DFT results

Task: estimate the r2SCAN meta-GGA result for Ag2CeNa2S4 (C2/m).
Answer: silver 4d occupation number per atom 9.8, occupied Ag 4d band center relative to the valence band maximum -3.60 eV, cerium 5d occupation number per atom 2.2, cerium 4f occupation number per atom 1.0, occupied Ce 4f band center relative to the valence band maximum -1.04 eV and sulfur 3p occupation number per atom 4.8

Task: estimate the r2SCAN meta-GGA result for AuIn5 (C2/m).
Answer: gold 5d occupation number per atom 9.6, band center ε_5d − E_F of occupied Au states -5.06 eV, indium 5s occupation number per atom 1.2, band center ε_5s − E_F of occupied In states -5.02 eV, indium 5p occupation number per atom 1.8 and band center ε_5p − E_F of occupied In states -3.46 eV

Task: estimate the r2SCAN meta-GGA result for AlCd3Pt4 (P4/mmm).
Answer: platinum 5d occupation number per atom 9.3, band center ε_5d − E_F of occupied Pt states -3.40 eV, cadmium 4d occupation number per atom 10, band center ε_4d − E_F of occupied Cd states -9.21 eV, aluminum 3p occupation number per atom 2.3 and band center ε_3p − E_F of occupied Al states -5.15 eV

Task: estimate the r2SCAN meta-GGA result for NiCu2Zn9 (P-1).
Answer: nickel 3d occupation number per atom 9.1, band center ε_3d − E_F of occupied Ni states -1.83 eV, copper 3d occupation number per atom 9.8, band center ε_3d − E_F of occupied Cu states -3.57 eV, zinc 3d occupation number per atom 10 and band center ε_3d − E_F of occupied Zn states -8.00 eV

Q: What does r²SCAN+U give for K3PuO4(OH)2·2H2O (P21/c)?
A: The oxygen 2p occupation number per atom is 4.8, the occupied O 2p band center relative to the valence band maximum is -2.39 eV, the hydrogen 1s occupation number per atom is 0.4 and the occupied H 1s band center relative to the valence band maximum is -6.45 eV.

Q: What does r²SCAN+rVV10 give for AgCu(NH3)4(SCN)3 (C2/m)?
A: The nitrogen 2p occupation number per atom is 4.1, the occupied N 2p band center relative to the valence band maximum is -5.22 eV, the hydrogen 1s occupation number per atom is 0.5, the occupied H 1s band center relative to the valence band maximum is -7.48 eV, the sulfur 3p occupation number per atom is 4.3 and the occupied S 3p band center relative to the valence band maximum is -2.90 eV.

Q: What does r2SCAN meta-GGA give for BaGa2In2 (I4/mmm)?
A: The barium 5p occupation number per atom is 5.9, the band center ε_5p − E_F of occupied Ba states is -14.04 eV, the indium 5s occupation number per atom is 1.1, the band center ε_5s − E_F of occupied In states is -5.97 eV, the indium 5p occupation number per atom is 2.3 and the band center ε_5p − E_F of occupied In states is -2.99 eV.

Task: estimate the r2SCAN meta-GGA result for AsBaPRh2 (I4mm).
Answer: barium 5p occupation number per atom 6.0, band center ε_5p − E_F of occupied Ba states -14.21 eV, rhodium 4d occupation number per atom 8.3, band center ε_4d − E_F of occupied Rh states -3.61 eV, arsenic 4s occupation number per atom 1.7 and band center ε_4s − E_F of occupied As states -11.92 eV

Task: estimate the r²SCAN+rVV10 result for AsBr5F6 (C2/c).
Answer: arsenic 4s occupation number per atom 0.6, occupied As 4s band center relative to the valence band maximum -10.53 eV, arsenic 4p occupation number per atom 0.9, occupied As 4p band center relative to the valence band maximum -6.76 eV, bromine 4p occupation number per atom 4.7 and occupied Br 4p band center relative to the valence band maximum -2.51 eV

Task: estimate the r2SCAN meta-GGA result for NaPdH2 (P4/mmm).
Answer: palladium 4d occupation number per atom 9.4, band center ε_4d − E_F of occupied Pd states -3.02 eV, hydrogen 1s occupation number per atom 1.3 and band center ε_1s − E_F of occupied H states -5.54 eV

Q: What does r2SCAN meta-GGA give for Hf3MnN8Sc3 (R-3m)?
A: The manganese 3d occupation number per atom is 5.1, the band center ε_3d − E_F of occupied Mn states is -4.14 eV, the scandium 3d occupation number per atom is 1.4, the band center ε_3d − E_F of occupied Sc states is -3.86 eV, the hafnium 5d occupation number per atom is 2.1 and the band center ε_5d − E_F of occupied Hf states is -4.49 eV.

Task: estimate the r²SCAN+rVV10 result for C8H5ClO3 (P21/c).
Answer: chlorine 3p occupation number per atom 5.0 and occupied Cl 3p band center relative to the valence band maximum -2.77 eV

Task: estimate the r²SCAN+U+rVV10 result for Br6Cu2K2Na (C2/m).
Answer: potassium 3p occupation number per atom 6.0, band center ε_3p − E_F of occupied K states -12.87 eV, copper 3d occupation number per atom 9.7, band center ε_3d − E_F of occupied Cu states -2.68 eV, bromine 4p occupation number per atom 5.6 and band center ε_4p − E_F of occupied Br states -2.15 eV

Q: What does r²SCAN+rVV10 give for BiSe7Sn5 (Cmcm)?
A: The bismuth 6s occupation number per atom is 2.0, the band center ε_6s − E_F of occupied Bi states is -11.03 eV, the bismuth 6p occupation number per atom is 2.4, the tin 5s occupation number per atom is 1.8, the band center ε_5s − E_F of occupied Sn states is -6.03 eV and the tin 5p occupation number per atom is 1.8.

Q: What does r2SCAN meta-GGA give for Ge6Nb5V5 (Amm2)?
A: The niobium 4d occupation number per atom is 4.3, the band center ε_4d − E_F of occupied Nb states is -2.34 eV, the vanadium 3d occupation number per atom is 4.0, the band center ε_3d − E_F of occupied V states is -1.85 eV, the germanium 4s occupation number per atom is 1.3 and the band center ε_4s − E_F of occupied Ge states is -9.64 eV.

Q: What does r2SCAN meta-GGA give for Ag5F4O (I4/m)?
A: The silver 4d occupation number per atom is 9.8, the band center ε_4d − E_F of occupied Ag states is -2.29 eV, the oxygen 2p occupation number per atom is 5.0, the band center ε_2p − E_F of occupied O states is -3.60 eV, the fluorine 2p occupation number per atom is 5.7 and the band center ε_2p − E_F of occupied F states is -4.46 eV.

Q: What does r2SCAN meta-GGA give for AlGe3Pd4Y2 (P-4m2)?
A: The germanium 4s occupation number per atom is 1.4, the band center ε_4s − E_F of occupied Ge states is -9.25 eV, the germanium 4p occupation number per atom is 3.0 and the band center ε_4p − E_F of occupied Ge states is -3.41 eV.

Q: What does r²SCAN+rVV10 give for EuIn2P2 (P63/mmc)?
A: The europium 5d occupation number per atom is 1.6, the europium 4f occupation number per atom is 6.9, the band center ε_4f − E_F of occupied Eu states is -0.48 eV, the indium 5s occupation number per atom is 1.0, the band center ε_5s − E_F of occupied In states is -6.88 eV and the indium 5p occupation number per atom is 1.7.

Task: estimate the r2SCAN meta-GGA result for F6HgK2 (P-3m1).
Answer: potassium 3p occupation number per atom 6.0, occupied K 3p band center relative to the valence band maximum -9.88 eV, mercury 5d occupation number per atom 9.3, occupied Hg 5d band center relative to the valence band maximum -5.65 eV, fluorine 2p occupation number per atom 5.6 and occupied F 2p band center relative to the valence band maximum -1.82 eV

Task: estimate the r2SCAN meta-GGA result for Mg2RuSn (P63/mmc).
Answer: ruthenium 4d occupation number per atom 8.0, band center ε_4d − E_F of occupied Ru states -1.73 eV, tin 5s occupation number per atom 1.5, band center ε_5s − E_F of occupied Sn states -7.79 eV, tin 5p occupation number per atom 3.3 and band center ε_5p − E_F of occupied Sn states -3.06 eV

Q: What does r2SCAN meta-GGA give for CuGaHfSe3 (Cmcm)?
A: The gallium 4s occupation number per atom is 1.9, the occupied Ga 4s band center relative to the valence band maximum is -4.25 eV, the gallium 4p occupation number per atom is 1.0, the copper 3d occupation number per atom is 9.7, the occupied Cu 3d band center relative to the valence band maximum is -2.55 eV and the hafnium 5d occupation number per atom is 2.8.

Task: estimate the r²SCAN+rVV10 result for AsGe2Te4 (C2/m).
Answer: germanium 4s occupation number per atom 1.8, band center ε_4s − E_F of occupied Ge states -7.69 eV, germanium 4p occupation number per atom 2.3, band center ε_4p − E_F of occupied Ge states -4.22 eV, arsenic 4s occupation number per atom 1.9 and band center ε_4s − E_F of occupied As states -10.88 eV

Q: What does r2SCAN meta-GGA give for CoTi2Zr (P4/mmm)?
A: The zirconium 4d occupation number per atom is 3.4, the band center ε_4d − E_F of occupied Zr states is -1.35 eV, the titanium 3d occupation number per atom is 2.9, the band center ε_3d − E_F of occupied Ti states is -1.59 eV, the cobalt 3d occupation number per atom is 7.8 and the band center ε_3d − E_F of occupied Co states is -2.51 eV.

Task: estimate the r2SCAN meta-GGA result for ScMnGa (P63/mmc).
Answer: scandium 3d occupation number per atom 1.9, band center ε_3d − E_F of occupied Sc states -1.68 eV, manganese 3d occupation number per atom 5.5, band center ε_3d − E_F of occupied Mn states -3.10 eV, gallium 4s occupation number per atom 1.3 and band center ε_4s − E_F of occupied Ga states -6.65 eV

Task: estimate the r²SCAN+U result for Ba2La2Cu2Fe2O11 (P4mm).
Answer: barium 5p occupation number per atom 5.9, band center ε_5p − E_F of occupied Ba states -11.18 eV, lanthanum 5d occupation number per atom 1.1, band center ε_5d − E_F of occupied La states -3.04 eV, lanthanum 4f occupation number per atom 0.2 and band center ε_4f − E_F of occupied La states -2.12 eV

Task: estimate the r²SCAN+U result for Ac2MnO6Sc (P4/mmm).
Answer: actinium 5f occupation number per atom 0.4, band center ε_5f − E_F of occupied Ac states -4.51 eV, oxygen 2p occupation number per atom 4.9 and band center ε_2p − E_F of occupied O states -4.50 eV

Q: What does r2SCAN meta-GGA give for HgO6PdTe (P-31c)?
A: The tellurium 5p occupation number per atom is 1.2, the occupied Te 5p band center relative to the valence band maximum is -5.61 eV, the oxygen 2p occupation number per atom is 4.9 and the occupied O 2p band center relative to the valence band maximum is -3.03 eV.

Q: What does r2SCAN meta-GGA give for Hf2IrTc (Fm-3m)?
A: The hafnium 5d occupation number per atom is 2.9, the band center ε_5d − E_F of occupied Hf states is -3.26 eV, the technetium 4d occupation number per atom is 6.3, the band center ε_4d − E_F of occupied Tc states is -2.39 eV, the iridium 5d occupation number per atom is 7.8 and the band center ε_5d − E_F of occupied Ir states is -3.92 eV.

Task: estimate the r²SCAN+U result for Rb4Fe2O5 (C2/c).
Answer: rubidium 4p occupation number per atom 6.0, occupied Rb 4p band center relative to the valence band maximum -10.34 eV, iron 3d occupation number per atom 5.8, occupied Fe 3d band center relative to the valence band maximum -4.66 eV, oxygen 2p occupation number per atom 5.3 and occupied O 2p band center relative to the valence band maximum -1.77 eV

Q: What does r2SCAN meta-GGA give for Fe2V (I4/mmm)?
A: The vanadium 3d occupation number per atom is 4.0, the band center ε_3d − E_F of occupied V states is -2.20 eV, the iron 3d occupation number per atom is 6.7 and the band center ε_3d − E_F of occupied Fe states is -2.75 eV.

Q: What does r2SCAN meta-GGA give for V3MoRh6 (P21/m)?
A: The vanadium 3d occupation number per atom is 3.8, the band center ε_3d − E_F of occupied V states is -2.02 eV, the molybdenum 4d occupation number per atom is 5.2, the band center ε_4d − E_F of occupied Mo states is -2.63 eV, the rhodium 4d occupation number per atom is 8.2 and the band center ε_4d − E_F of occupied Rh states is -3.14 eV.

Q: What does r²SCAN+U give for CoCuNiO4 (C2/m)?
A: The oxygen 2p occupation number per atom is 5.0 and the band center ε_2p − E_F of occupied O states is -4.23 eV.